Calculated properties

## the reaction N2* → 2 N* on Si-terminated tetragonal MoSi2(112) precovered with 16.9 Si per nm², 1.24 nm² cell
rev-vdW-DF2 results
remark: the layer has a lower arrangement that the search missed; the surface itself rearranges; counts from the reactant's rearranged layer
dTS(N–N) of the breaking bond: 1.82 Å
abs(ν_imag) at the TS, rigid slab: 274 cm⁻¹
net adsorbate charge at the transition state from Bader analysis: -3.01 e
ZPVE correction to the forward barrier height: 0.00 eV

## gaseous OsS, name: osmium monosulfide
ωB97X-D3(BJ) results
Hirshfeld charge of the osmium atom: 0.19 e
Hirshfeld charge of the sulfur atom: -0.19 e
Os Hirshfeld spin population: 3.25
S Hirshfeld spin population: 0.75

## free-standing (010) slab of monoclinic (P21/c) ZrO2 with 6 cation layers, pristine surface, (2×1) cell
r2SCAN+rVV10 results
remark: not checked against measurements
separation of cation layers 1 and 2 (layer 1 outermost, mean of the two faces): 2.410 Å
separation of cation layers 2 and 3 (layer 1 outermost, mean of the two faces): 2.669 Å
separation of cation layers 3 and 4 (layer 1 outermost, mean of the two faces): 2.598 Å

## Ge(100)-(2×1), with one H on each dimer atom, reaction Ge-H* + PH3 → Ge-PH2* + H2, 1.28 nm² cell
HSE06-D3(BJ)//r2SCAN+rVV10 results
remark: r2SCAN+rVV10 missed its lab check on barriers
surface reaction barrier starting from the adsorbed state: 2.19 eV
transition-state energy referenced to the reactants at infinite separation: 1.85 eV

## O_i defect in amorphous In-Ga-Zn oxide, cation ratio In:Ga:Zn = 5:1:3, at a site where it rests at charge 0 as a peroxide ion, with O bonded to In at 2.17 Å, In at 2.21 Å, and O bonded to Zn at 2.00 Å, Zn at 2.07 Å, Zn at 2.19 Å
hybrid DFT (HSE06) results
remark: a learned potential made the glass; not checked against measurements, and a related check on crystals missed; a single hole may be bound too weakly; one site in one model
defect correlation energy U_eff: -0.20 eV

## 4H-SiC (space group P63mc), Al on C's site, 4H polytype, hexagonal (h) C site, charge +1, 2 unpaired electrons, no free-carrier scattering, averaged over directions
r2SCAN + T-matrix and Boltzmann transport results
remark: this method missed its lab check on dopants that give free carriers; the defect's scattering is probably a little low; leaves out scattering by the defect's spin or reorientation; rough, as it's largely extrapolated to long waves
κL at 300 K with 1 × 10²¹ defects/cm³: 60.1 W/mK

## methyl-terminated OSG (SiCOH) with Me/Si ≈ 0.33 (Si30C10O55H30 cell), one HF molecule, bottleneck geometry for a single cell: centre to nearest atom of the empty glass 1.83 Å, shortest guest–glass separation F···H 2.10 Å
r2SCAN+rVV10 results
remark: not checked against measurements; the glass is a bond-switching model; the gas only turns or shifts at the saddle; a lower path may be missing
gas permeation barrier, taken as the maximum insertion energy along the easiest path through the glass with respect to the free gas: -0.13 eV
overall diffusion barrier along the optimal minimum-energy path (MEP) through the glass, referenced to the lowest-energy site: 0.39 eV
zero-point contribution to the permeation barrier: 0.04 eV

## a-InGaZnO4 at a low density of 5.24 g/cm³, O atom (bonded to 2 Ga and 1 Zn; 3.33 Å from the defect) at interstitial H (charge +1; as a hydroxyl; nearest metals Ga at 2.4 Å, Zn at 2.7 Å, Zn at 2.9 Å, Zn at 2.9 Å and Ga at 3.1 Å)
DFT (r2SCAN) results
remark: not checked against measurements; a learned potential made the glass; without the cell's charged background, about 0.2 eV higher per unit of positive charge; with the core hole its sign may differ
initial-state O 1s binding energy relative to the average for oxygen in the defect-free film: 0.07 eV
initial-state oxygen 1s core-electron binding energy minus that of the same atom without the defect: 0.05 eV

## bixbyite In2O3, Bi incorporated on the In sublattice (Bi_In), In site in a shell of 6 O, mean radius 2.19 Å, charge states +1 and 0 with net moments of 1 μB and 0 μB respectively
HISS results
remark: the host also self-traps holes; such values missed their lab check
classical (Franck-Condon) emission energy for radiative hole capture at charge 0: 1.24 eV
vertical photoionization energy for hole emission from charge state +1: 3.07 eV

## reactant-side complex (gas-phase protolysis, HfF4 + CH3OH → Hf(CH3O)F3 + HF), spin singlet
PBE0-D3(BJ)//ωB97X-D3(BJ) results
remark: not checked against measurements
ΔH(298 K) relative to separated reactants: -80.3 kJ/mol

## homolytic cleavage of the Ag–H bond in gaseous AgH
CCSD(T)//ωB97X-D3(BJ) results
remark: not checked against measurements
BDE at 0 K: 2.29 eV

## single gallium solute atom on a substitutional site 0.7 Å below the (10-10) surface of ruthenium
rev-vdW-DF2 results
Ga z-coordinate relative to the top atoms of the clean slab (positive towards vacuum): -0.35 Å
Δr(Ga) relative to the lattice site: 0.33 Å
distance from the gallium atom to its nearest ruthenium neighbor: 2.61 Å
Bader charge on Ga: 0.34 e
maximum host-atom displacement Δr_max: 0.06 Å

## low quartz (SiO2), Zr incorporated on the Si sublattice (Zr_Si), optimal growth conditions for doping, Zr at -2.43 eV and Si at 0 eV on a chemical-potential scale where the pure elements are 0
r2SCAN with HSE06 band edges + a polaron self-interaction correction results
remark: not converged with the cell's size; not checked against measurements
defect formation energy at the valence band maximum (q = +1): 0.85 eV

## wurtzite AlN with 4.17% Lu on the cation sublattice, cell and ions relaxed to zero stress, one Al46Lu2N48 SQS cell, single ferroelectric domain
r2SCAN+rVV10 results
remark: not checked against measurements
elastic tensor component C11: 387 GPa
elastic tensor component C12: 140 GPa
elastic tensor component C13: 113 GPa
elastic tensor component C33: 357 GPa
elastic tensor component C44: 116 GPa

## wurtzite ZnO with 16.7% Mg on the cation sublattice, (0001) film, εxx = εyy = -1%, single SQS cell (Zn40Mg8O48), single ferroelectric domain
r2SCAN+rVV10 results
remark: this method missed its lab check
d33,f along the film normal: 5.31 pm/V

## the gas-phase dissociative electron attachment e⁻ + Hf(O)H2 → HfH2⁻ + O
PBE0-D3(BJ)//ωB97X-D3(BJ) results
remark: not checked against measurements
thermodynamic threshold energy at 0 K: 7.19 eV

## zinc-blende InP (space group F-43m, No. 216), Y incorporated on the In sublattice (Y_In), electrically neutral
PBEsol (partly with r2SCAN force constants) + T-matrix and Boltzmann transport results
remark: the same calculation in r2SCAN missed its lab check
defect concentration at which κ_latt(300 K) is 10% below its defect-free value: 2.6e+18 per cm³
defect concentration at which κ_latt(300 K) is 50% below its defect-free value: 5.5e+19 per cm³

## bare Cu(111) surface, surface Cu atom (bonded to 9 Cu, and to Br and Sn of the adsorbate; level with the adsorbate-free surface's top heavy atom; one of 2 alike) beside reacted SnBr4 (split into Br2Sn (on Cu) and 2 × Br (on Cu)), coverage = 1.14/nm2
PBEsol ΔSCF on r2SCAN+rVV10 geometries results
remark: its lab check passed, but had no case like this; other products may be lower
Cu 2p3/2 core-level binding energy relative to EF (calibrated against one experimental peak): 932.78 eV
binding energy offset of the copper 2p3/2 photoemission peak from the substrate's own peak: -0.03 eV

## a-Ta2O5 with a surface OH coverage of 4.7 per nm², reaction MoF6 → MoF5* + F* (with one of the surface's O pulled off it and onto the Mo in the product's settled form), 1.27 nm² surface unit cell
HSE06-D3(BJ)//r2SCAN+rVV10 results
remark: not checked against measurements; one patch of a glass that a learned potential made; the slab has a lower form
reaction energy to the adsorbed products relative to the separated reactants (annealed surface): -2.11 eV

## Y-Ag-Ga compound Y3Ag3Ga8 (space group Immm, No. 71), relaxed using the r2SCAN functional, a the shortest axis and c the longest
r2SCAN + SOC results
specific Sharvin conductance, (001) plane: 0.234 ×10¹⁵ S/m²
specific Sharvin conductance, (100) plane: 0.252 ×10¹⁵ S/m²
specific Sharvin conductance, (010) plane: 0.168 ×10¹⁵ S/m²
specific Sharvin conductance, (110) plane: 0.242 ×10¹⁵ S/m²
specific Sharvin conductance, (101) plane: 0.248 ×10¹⁵ S/m²
specific Sharvin conductance, (011) plane: 0.208 ×10¹⁵ S/m²

## seventh transition state in the aqueous cleavage of the Si-N bond of Si(NHSiH3)2F-NHSiH3 (a cluster model of silicon nitride) by water (helped by H3PO4), 3 further explicit waters, etchant at 1 mol/L, associative path; at this point: H transfer
B3LYP-D4/C-PCM results
Si-N bond distance (bond to the leaving group): 2.001 Å
magnitude of the imaginary frequency ν‡: 916 cm⁻¹

## isolated system of one neutral boron atom and one neutral osmium atom, classical trajectories on the repulsive branch of the lowest potential curve found, at the stated c.m. energy
scalar-relativistic PBE0 results
remark: not checked against measurements
momentum transfer cross-section σmt at a collision energy of 100 eV: 2.49 Å²
momentum transfer cross-section σmt at a collision energy of 300 eV: 1.48 Å²
momentum transfer cross-section σmt at a collision energy of 1000 eV: 0.721 Å²
momentum transfer cross-section σmt at a collision energy of 3000 eV: 0.330 Å²

## aqueous conversion of [Co(C3H5O3)(H2O)5]⁺ (octahedral, quartet, ligand bound by 1 carboxyl O, protonated at alcohol O) to [Co(C3H5O3)(H2O)3]⁺ (trigonal bipyramidal, quartet, ligand bound by 1 alcohol OH and 1 carboxyl O, protonated at coordinated alcohol O), balanced by liquid water; ligand, in any protonation state: L-lactate
ωB97M-V/SMD//B3LYP-D4 with no outer waters results
remark: not checked against measurements
ΔG°(25 °C): 6.7 kJ/mol

## electron-impact fragmentation of Rh(C2H4)(CO) gas into the anion Rh(CO)⁻ and the cation C2H4⁺
B2GP-PLYP-D3(BJ)//ωB97X-D3(BJ) results
remark: not checked against measurements
thermodynamic threshold energy at 0 K: 10.08 eV